Calculated properties

r²SCAN gives Ca5Si3 (space group I4/mcm, #140) (face: (0 0 1), rich: Ca) a surface formation energy of the most stable termination of the (001) facet at the upper limit of the calcium chemical potential of 0.67 J/m² and a work function of the most stable (001) termination in the Ca-rich limit of 3.11 eV.